First-principles data

HSE06 gives Ag1 F6 Ra2 (Cmce) a maximum absolute local magnetic moment on Ag (atomic-sphere integration) of 0.61 Bohr magnetons and a maximum absolute local magnetic moment on F (atomic-sphere integration) of 0.10 Bohr magnetons.
r2SCAN predicts that Ni4 Ti1 Zr1 (F-43m) has a formation enthalpy of -0.37 eV atom⁻¹.
r2SCAN predicts that Cl2 F4 K2 Sn1 (I4/mmm) has a r2SCAN gap without SOC of 5.20 eV.
r2SCAN predicts that Ag2 Fe2 O5 Se2 Sr3 (I4/mmm) has a mean combined spin moment of each Fe atom and the polarization it induces of 4.8 Bohr magnetons.